DFT results

Crystal & System & Theory & Remark & Result \\
\hline
the reaction MoOCl3* → MoCl3* + O* on Mo(110) precovered with 8.0 Cl per nm² & 1.12 nm² cell & rev-vdW-DF2 & this method missed its lab check on clean surfaces' barriers; the layer rearranges into a higher form than its reference, and a lower one may exist & forward activation barrier from the adsorbed reactant 0.85 eV; TS energy vs. gas-phase reactant -0.15 eV; ΔΔE_TS (covered − clean, each vs. gas phase) 4.64 eV \\
elementary step CH3OH* → CH3O* + H* on D0₂₃-type ZrAl3(110) with Al termination & - & optB88-vdW//rev-vdW-DF2 & the same calculation in rev-vdW-DF2 missed its lab check & forward activation barrier from the adsorbed reactant 0.41 eV; TS energy vs. gas-phase reactant -0.40 eV \\
step CH3CH2I* → C2H5* + I* on COD-precovered Ru(0001) (1.3 COD/nm²) & 1.59 nm² cell, cod: 1,5-cyclooctadiene & optB88-vdW//rev-vdW-DF2 & the same calculation in rev-vdW-DF2 missed its lab check on clean surfaces' barriers; further bonds break past the saddle & forward activation barrier from the adsorbed reactant 0.15 eV; transition-state energy relative to the separately adsorbed products 1.66 eV \\
dissociation of adsorbed RhCl(CO)2 into adsorbed Rh(CO)2 and Cl on CO-precovered Rh(211) (7.5 CO per nm²) & lateral cell area: 1.07 nm² & optB88-vdW//rev-vdW-DF2 & the same calculation in rev-vdW-DF2 missed its lab check on clean surfaces' barriers & forward activation barrier from the adsorbed reactant 0.71 eV \\
SiH2I2* dissociation to SiHI2* + H* over Si-precovered, Si-terminated tetragonal WSi2(112) (14.5 adatoms/nm²) & lateral cell area: 1.24 nm² & optB88-vdW//rev-vdW-DF2 & the same calculation in rev-vdW-DF2 missed its lab check on clean surfaces' barriers; the surface itself rearranges; the layer rearranges into a lower form than its reference; an adsorbed state may be short-lived; the search may have missed a lower arrangement of the layer & forward activation barrier from the adsorbed reactant 0.33 eV \\
the reaction Al(CH3CH(CH2)CH3)2Cl* → Al(CH3CH(CH2)CH3)2* + Cl* on Al/Cu-terminated η2-CuAl(001) (axes b < c < a) & - & r2SCAN+rVV10//rev-vdW-DF2 & the same calculation in rev-vdW-DF2 missed its lab check & forward activation barrier from the adsorbed reactant 0.61 eV; TS energy vs. gas-phase reactant -1.46 eV \\
dissociation of adsorbed TaNBr4 into adsorbed TaBr4 and adsorbed N on the N-terminated (10-11) surface of ε-TaN & - & RPBE//rev-vdW-DF2 & a lower path, on which other bonds change too, may exist & forward activation barrier from the adsorbed reactant 2.32 eV \\
CCCHC(CF)O* → CCCHC(C)O* + F* step on the (101) face of Al/Cu-terminated θ-CuAl2 & - & r2SCAN+rVV10//rev-vdW-DF2 & the same calculation in rev-vdW-DF2 missed its lab check; the surface itself rearranges & forward activation barrier from the adsorbed reactant 0.83 eV \\
the reaction SiH2I2* → SiHI2* + H* on Si-terminated CoSi2(111) precovered with 0.7 iPr-dad per nm² & 1.49 nm² cell, iPr-dad: 1,4-diisopropyl-1,4-diazabutadiene & RPBE//rev-vdW-DF2 & the saddle is mainly another motion than the bond's breaking; the reactant is unbound in this method, so this means little & forward activation barrier from the adsorbed reactant 0.37 eV \\
the reaction Al(iPr-amd)(CH3)2* → Al(iPr-amd)(CH3)* + CH3* on Al-terminated NiAl(100) & iPr-amd: N,N'-diisopropylacetamidinate & optB88-vdW//rev-vdW-DF2 & the same calculation in rev-vdW-DF2 missed its lab check & forward activation barrier from the adsorbed reactant 0.45 eV; TS energy vs. gas-phase reactant -1.89 eV \\
AlH(CH3)2* → Al(CH3)2* + H* on Cl-precovered Al/Ir-terminated IrAl(110) (7.8 Cl/nm²) & lateral cell area: 1.02 nm² & rev-vdW-DF2 & this method missed its lab check on clean surfaces' barriers; an adsorbed state may be short-lived; it may split as it lands; the saddle has no imaginary mode on a rigid slab; the layer rearranges into a higher form than its reference, and a lower one may exist; the saddle is mainly another motion than the bond's breaking & forward activation barrier from the adsorbed reactant 0.01 eV \\
reaction NiCp2* → Ni(Cp)* + (Cp)* on Ni/Si-terminated NiSi(010) (axes b < a < c) & - & rev-vdW-DF2 & this method missed its lab check; the path may rise further; only an estimate, as no saddle converged & forward activation barrier from the adsorbed reactant 0.98 eV; TS energy vs. gas-phase reactant -1.13 eV \\
decomposition of SiH2I2* to SiH2I* + I* over silicon-terminated NiSi2(111) with preadsorbed nickel (15.6 atoms/nm²) & lateral cell area: 1.15 nm² & RPBE//rev-vdW-DF2 & an adsorbed state may be short-lived; it may split as it lands & forward activation barrier from the adsorbed reactant 0.05 eV \\
*OCHC(C)CHO → *CHC(C)CHO + *O over Ir(100) & - & optB88-vdW//rev-vdW-DF2 & the same calculation in rev-vdW-DF2 missed its lab check & forward activation barrier from the adsorbed reactant 1.56 eV \\
SiHI* → SiH* + I* on the Si-terminated Mo5Si3(110) surface & - & r2SCAN+rVV10//rev-vdW-DF2 & the same calculation in rev-vdW-DF2 missed its lab check & forward activation barrier from the adsorbed reactant 0.29 eV \\
the reaction Pt(CH3)3(Cp)* → Pt(CH2)(CH3)2(Cp)* + H* on Pt(111) & - & r2SCAN+rVV10//rev-vdW-DF2 & the same calculation in rev-vdW-DF2 missed its lab check & forward activation barrier from the adsorbed reactant 0.90 eV; TS energy vs. gas-phase reactant -0.76 eV \\
dissociation of adsorbed Si2H6 into 2 adsorbed SiH3 on the Si-terminated TaSi2(10-12) surface precovered with 11.8 Si per nm² & lateral cell area: 1.53 nm² & RPBE//rev-vdW-DF2 & the reactant is unbound in this method, so this means little & forward activation barrier from the adsorbed reactant 1.25 eV \\
reaction Al(CH3CH(CH2)CH3)3* → Al(CH3CH(CH2)CH3)2* + CH3CH(CH2)CH3* on Al/Sc-terminated Al3Sc(111) precovered with 2.5 CH3CH(CH2)CH3 per nm² & lateral cell area: 2.03 nm² & RPBE//rev-vdW-DF2 & the reactant is unbound in this method, so this means little & forward activation barrier from the adsorbed reactant 0.42 eV \\
reaction CpH* → (Cp)* + H* on Mo/Si-terminated tetragonal MoSi2(110) & - & optB88-vdW//rev-vdW-DF2 & the same calculation in rev-vdW-DF2 missed its lab check; the barrier may be too low, as DFT didn't follow the whole path & forward activation barrier from the adsorbed reactant 1.09 eV; TS energy vs. gas-phase reactant -0.60 eV \\
dissociation of adsorbed AlH(CH3)2 into adsorbed AlH(CH3) and CH3 on Al-terminated Al3Ti(110) with 15.0 preadsorbed F atoms per nm² & lateral cell area: 1.4 nm² & r2SCAN+rVV10//rev-vdW-DF2 & the same calculation in rev-vdW-DF2 missed its lab check on clean surfaces' barriers; the surface itself rearranges; an adsorbed state may be short-lived; the layer has a lower arrangement that the search missed; the barrier may be too high, as the path starts above the reactants' lowest state; the saddle has no imaginary mode on a rigid slab; the layer rearranges into a higher form than its reference, and a lower one may exist; may include a further rebuilding of the surface; the saddle is mainly another motion than the bond's breaking & forward activation barrier from the adsorbed reactant 1.60 eV \\
H2(ads) → 2 H(ads) on Al-terminated RuAl(100), Al precoverage 14.9 nm⁻² & lateral cell area: 1.07 nm² & RPBE//rev-vdW-DF2 & the layer is metastable & forward activation barrier from the adsorbed reactant 0.78 eV; transition-state energy relative to the separately adsorbed products 0.88 eV; TS energy vs. gas-phase reactant 0.80 eV; ΔΔE_TS (covered − clean, each vs. gas phase) -0.19 eV \\
reaction (Cp)* → cyclo[CCHCHCHCH]* + H* on Co/Si-terminated CoSi(100) precovered with 15.4 Si per nm² & lateral cell area: 1.17 nm² & RPBE//rev-vdW-DF2 & the surface itself rearranges; the layer rearranges into a higher form than its reference, and a lower one may exist & forward activation barrier from the adsorbed reactant 1.74 eV; transition-state energy relative to the separately adsorbed products 1.40 eV; ΔΔE_TS (covered − clean, each vs. gas phase) -0.09 eV \\
adsorbed SiH3CH3 splitting into adsorbed CH3 and SiH3 on the C54-TiSi2(131) slab (Si/Ti-terminated, axes a < b < c) & - & RPBE//rev-vdW-DF2 & a lower path, on which other bonds change too, may exist & forward activation barrier from the adsorbed reactant 1.29 eV; TS energy vs. gas-phase reactant 0.91 eV \\
reaction SiH3Cl* → SiH3* + Cl* on Si-terminated MnP-type RhSi(011) (axes b < a < c) precovered with 4.4 CH2CHCH2 per nm² & lateral cell area: 1.58 nm² & r2SCAN+rVV10//rev-vdW-DF2 & the same calculation in rev-vdW-DF2 missed its lab check on clean surfaces' barriers; an adsorbed state may be short-lived; the layer rearranges into a higher form than its reference, and a lower one may exist; the path may rise further; only an estimate, as no saddle converged & forward activation barrier from the adsorbed reactant 1.30 eV \\